DFT results

According to DFT-PBEsol, Ba3ZrSn2O9 (Cmmm) has a conduction-band effective mass of 0.31 m0. At the DFT-PBE level, ScInSi<sub>2</sub>O<sub>7</sub> (C2, #5) shows a conduction-band effective mass of 0.53 m0. According to r2SCAN+SOC, Sr<sub>2</sub>SnGeF<sub>8</sub> (P4mm, #99) (lattice fixed to that of Ba<sub>2</sub>SnGeF<sub>8</sub>) (remark: doubtful: the result may have an error that comes from the set-up or the analysis) has a conduction-band effective mass of 0.86 m0. According to DFT-PBE, BaZnF<sub>2</sub>Cl<sub>2</sub> (R-3m, #166) has a conduction-band effective mass of 0.73 m0.